Calculated properties

formula; symmetry; functional; result; experiment
N6 Sc1 Ta3; Ia3̄; DFT-r2SCAN; "density 9.52 g/cc; energy above the convex hull of competing phases -1 meV/atom; cohesive energy (E_coh) 7.12 eV/atom"; -
Mg1 Sb1 Te1; Pm; r2SCAN+rVV10; "density 4.65 g/cc; energy above the convex hull of competing phases 22 meV/atom; cohesive energy (E_coh) 3.04 eV/atom; DOS(EF) 0.03 per eV per atom"; -
Ge5 Nb1; I4/mcm; DFT-r2SCAN; "density 6.70 g/cc; energy above the convex hull of competing phases 237 meV/atom; cohesive energy (E_coh) 4.23 eV/atom; DOS(EF) 0.37 per eV per atom"; -
LiZnSb; F-43m; r2SCAN+rVV10; "density 5.35 g/cc; energy above the convex hull of competing phases -54 meV/atom; cohesive energy (E_coh) 2.47 eV/atom"; LiZnSb (GaGeLi type, P63mc): density = 5.222 g/cm³
RhSCl; P63mc; DFT-r2SCAN; "density 4.61 g/cc; energy above the convex hull of competing phases 5 meV/atom; cohesive energy (E_coh) 4.00 eV/atom"; -
Ge1 Ta2 Te6; P1̄; r2SCAN+rVV10; "density 7.73 g/cc; energy above the convex hull of competing phases 35 meV/atom; cohesive energy (E_coh) 4.28 eV/atom; DOS(EF) 0.05 per eV per atom"; -
Hf1 Nb1 O4; I4₁md; DFT-r2SCAN; "density 7.54 g/cc; cohesive energy (E_coh) 7.24 eV/atom"; -
Y3AlSb4; P3m1; r2SCAN+rVV10; "density 5.50 g/cc; energy above the convex hull of competing phases 20 meV/atom; cohesive energy (E_coh) 4.59 eV/atom; DOS(EF) 0.12 per eV per atom"; -
Ga3 La7; P6₃mc; DFT-r2SCAN; "density 5.98 g/cc; cohesive energy (E_coh) 4.02 eV/atom; DOS(EF) 0.829 per eV per atom"; -
HfIr12In3B2; P-4m2; DFT-r2SCAN; "density 18.05 g/cc; energy above the convex hull of competing phases 13 meV/atom; cohesive energy (E_coh) 6.55 eV/atom; DOS(EF) 0.44 per eV per atom"; -
Bi1 In4 Sb3; P2/m; r2SCAN+rVV10; "density 6.11 g/cc; energy above the convex hull of competing phases 44 meV/atom; cohesive energy (E_coh) 2.81 eV/atom"; -
Si1 V4; R32; DFT-r2SCAN; "density 5.98 g/cc; energy above the convex hull of competing phases -1 meV/atom; cohesive energy (E_coh) 5.09 eV/atom; DOS(EF) 1.23 per eV per atom"; -
Ga1 N4 Ti3; R3̄m; DFT-r2SCAN; "density 5.53 g/cc; energy above the convex hull of competing phases 222 meV/atom; cohesive energy (E_coh) 5.90 eV/atom; DOS(EF) 0.35 per eV per atom"; -
O4 Se2 Te1 Zn3; P2₁; r2SCAN+rVV10; "density 5.34 g/cc; energy above the convex hull of competing phases 58 meV/atom; cohesive energy (E_coh) 3.56 eV/atom"; -
La2NbO5; P21/c; DFT-r2SCAN; "density 6.85 g/cc; energy above the convex hull of competing phases 61 meV/atom; cohesive energy (E_coh) 6.97 eV/atom"; -
B2 Co1 Cu1 O5; P1̄; r2SCAN+U; "density 4.16 g/cc; energy above the convex hull of competing phases 65 meV/atom"; -
Ba1 Co1 Ga1 N2; P2₁/c; DFT-r2SCAN; "density 6.25 g/cc; energy above the convex hull of competing phases 482 meV/atom; cohesive energy (E_coh) 3.95 eV/atom"; -
MnP-type WP; -; r2SCAN+rVV10; "density 12.35 g/cc; cohesive energy (E_coh) 6.38 eV/atom; DOS(EF) 0.366 per eV per atom"; density = 12.06 g/cm³ (MnP type, direct density measurement)
Ga3Ge2; P2221; DFT-r2SCAN; "density 5.51 g/cc; energy above the convex hull of competing phases 46 meV/atom; cohesive energy (E_coh) 3.21 eV/atom; DOS(EF) 0.22 per eV per atom"; -
Ag2 Mo1 Pt1 Te6; P3̄; r2SCAN+rVV10; "density 8.19 g/cc; energy above the convex hull of competing phases 41 meV/atom; cohesive energy (E_coh) 3.55 eV/atom; DOS(EF) 0.26 per eV per atom"; -
As1 Se2 Te1; P1; r2SCAN+rVV10; "density 4.58 g/cc; energy above the convex hull of competing phases 66 meV/atom; cohesive energy (E_coh) 2.76 eV/atom"; -
FeHfNS2; P321; r2SCAN+rVV10; "density 6.61 g/cc; energy above the convex hull of competing phases 65 meV/atom; cohesive energy (E_coh) 5.75 eV/atom"; -
F2 N1 Ru1; C2/c; r2SCAN+rVV10; "density 5.29 g/cc; energy above the convex hull of competing phases 49 meV/atom; cohesive energy (E_coh) 4.52 eV/atom"; -
Bi6 Na1 Zn1; P3m1; DFT-r2SCAN; "density 8.62 g/cc; energy above the convex hull of competing phases 8 meV/atom; cohesive energy (E_coh) 2.13 eV/atom; DOS(EF) 0.06 per eV per atom"; -